{"compound": "CdCl2-type CoCl2", "system": "-1.6% [11-20] uniaxial strain", "method": "hybrid DFT (HSE06)", "magnetization M [Bohr magnetons per atom]": 1.0}